First-principles data

| Compound | Symmetry | Case | Theory | Overall reaction energy per atom removed [eV] |
|---|---|---|---|---|
| bulk InF3 | R-3c | etch reaction InF3(s) + C2H6(g) → InF2(C2H5)(g) + HF(g) | r²SCAN+rVV10 | 4.12 |